{"compound": "monoclinic hafnium(IV) oxide", "space_group": "P2₁/c", "system": "defect pair of tantalum incorporated on the hafnium sublattice and scandium incorporated on the hafnium sublattice, charge +1, spin 1/2, about C1 symmetry, nucleus: O with 2 Hf at 2.14 to 2.24 Å and 1 Sc at 2.19 Å, with the most spin", "method": "HSE06", "principal component of A(¹⁷O) with the smallest absolute value [MHz]": 77.3, "¹⁷O HFC principal value Aii (second largest in magnitude) [MHz]": 77.9, "¹⁷O A-tensor eigenvalue of largest magnitude [MHz]": -289, "core-polarization contribution to the ¹⁷O isotropic hyperfine coupling constant [MHz]": 104}
{"compound": "monoclinic ZrO2", "space_group": "P21/c", "system": "Cr on Zr's site, charge 0, spin 1, about C1 symmetry, nucleus: O with 1 Cr at 1.80 Å and 2 Zr at 2.15 to 2.20 Å, 1.8 Å from the atom with the most spin", "method": "HSE06", "principal component of A(¹⁷O) with the smallest absolute value [MHz]": -6.50, "¹⁷O HFC principal value Aii (second largest in magnitude) [MHz]": 8.18, "¹⁷O A-tensor eigenvalue of largest magnitude [MHz]": 14.7, "core-polarization contribution to the ¹⁷O isotropic hyperfine coupling constant [MHz]": -2.65}
{"compound": "MgO", "space_group": "Fm-3m", "system": "Na on Mg's site, charge 0, spin 1/2, about Cs symmetry, nucleus: O with 6 Mg at 2.08 to 2.12 Å, 2.92 Å from the atom with the most spin", "method": "HSE06", "remark": "HSE06, which gave the structure, may spread the hole too far; its structure isn't quite that of the measured centre", "principal component of A(¹⁷O) with the smallest absolute value [MHz]": 3.69, "¹⁷O HFC principal value Aii (second largest in magnitude) [MHz]": 3.74, "¹⁷O A-tensor eigenvalue of largest magnitude [MHz]": -10.4, "core-polarization contribution to the ¹⁷O isotropic hyperfine coupling constant [MHz]": 3.81}
{"compound": "alpha-quartz silicon(IV) oxide", "space_group": "P3₂21", "system": "defect pair of nitrogen incorporated on the oxygen sublattice and hafnium incorporated on the silicon sublattice, charge +1, spin 1, about C1 symmetry, nucleus: O with 1 Si at 1.62 Å and 1 Hf at 1.91 Å, 2.73 Å from the atom with the most spin", "method": "HSE06", "principal component of A(¹⁷O) with the smallest absolute value [MHz]": -2.58, "¹⁷O HFC principal value Aii (second largest in magnitude) [MHz]": -3.02, "¹⁷O A-tensor eigenvalue of largest magnitude [MHz]": -12.9, "core-polarization contribution to the ¹⁷O isotropic hyperfine coupling constant [MHz]": 2.75}
{"compound": "sapphire (aluminum(III) oxide)", "system": "defect pair of fluorine incorporated on the oxygen sublattice and calcium incorporated on the aluminum sublattice, charge -1, spin 1/2, about C1 symmetry, nucleus: O with 4 Al at 1.82 to 2.04 Å, 2.03 Å from the atom with the most spin", "method": "HSE06", "remark": "this charge is never the stable one", "principal component of A(¹⁷O) with the smallest absolute value [MHz]": -141, "¹⁷O HFC principal value Aii (second largest in magnitude) [MHz]": -141, "¹⁷O A-tensor eigenvalue of largest magnitude [MHz]": -172, "core-polarization contribution to the ¹⁷O isotropic hyperfine coupling constant [MHz]": 5.78}